DFT results

PtSe2, two-dimensional (2D) nanosheet, uniaxially strained in-plane by +1.2%, normal to a shortest lattice vector
functional: GGA-PBEsol
electron affinity: 4.38 eV

TiZr2O6 (space group I4/mmm, tetragonal)
functional: GGA-PBEsol
energy of formation: -3.27 eV per atom